Calculated properties

[PBEsol] hcp elemental silver: resistivity times mean free path, ρλ (in the basal plane) = 7.986 10⁻¹⁶ Ω m², resistivity times mean free path, ρλ (along c) = 8.749 10⁻¹⁶ Ω m²
[r2SCAN] α-titanium (P63/mmc): resistivity times mean free path, ρλ (in the basal plane) = 13.07 10⁻¹⁶ Ω m², resistivity times mean free path, ρλ (along c) = 10.47 10⁻¹⁶ Ω m²